Compound	Space group	Functional	Cell volume per atom [Å³ per atom]
Co4Fe3Si	I4_1/amd	MACE-MPA-0 (machine-learned potential)	11.3
CaCuO2	P4/mmm	WC	11.6